First-principles data

According to DFT (PBEsol), PdHgO$_2$ (P2$_1$/c, no. 14) has a mean distance from the Pd site to its 4 nearest neighbours of 2.000 Å.
According to DFT (PBE), PdP$_2$ (C2/c, no. 15) has a mean distance from the Pd site to its 4 nearest neighbours of 2.357 Å.
According to DFT (PBE), Zr$_4$PdPt$_3$Si$_4$ (Pm, no. 6) has a mean distance from the Pd site to its 4 nearest neighbours of 2.524 Å.